Simulation summary

formula; case; functional; remark; result
(0001) face of beta-Si3N4 bearing 6.0 NH2 and 6.0 NH species per square nanometre; "surface N atom (bonded to H and Si, and to Mo of the adsorbate; donating an H bond to N; level with the adsorbate-free surface's top heavy atom) beside the adsorbed product of the step N-H* + Mo(NtBu)2(NMe2)2 → N-Mo(NtBu)2(NMe2)* + HNMe2, surface concentration Γ = 0.67 nm⁻²"; PBEsol ΔSCF on r2SCAN+rVV10 geometries; "its lab check passed, but had no case like this; the product may have lower forms"; "core-level N 1s binding energy (from the vacuum level of the adsorbate-free surface, calibrated to one measured line) 400.95 eV; core-level N 1s binding-energy shift (relative to the substrate's own line) 0.40 eV"
α-cristobalite SiO2(101) with 4.9 single silanols per nm²; "N atom (in CH4Cl2HfN; bonded to H, C and Hf; accepting an H bond from O) of the adsorbed product of the step O-HfCl3* + MeNH2 → O-HfCl2(NHMe)* + HCl (earlier: HfCl4 binds at O-H and loses Cl as HCl), coverage 0.61 per nm²"; PBEsol ΔSCF on r2SCAN+rVV10 geometries; "its lab check passed, but had no case like this; the product may have lower forms"; core-level N 1s binding energy (from the vacuum level of the adsorbate-free surface, calibrated to one measured line) 403.88 eV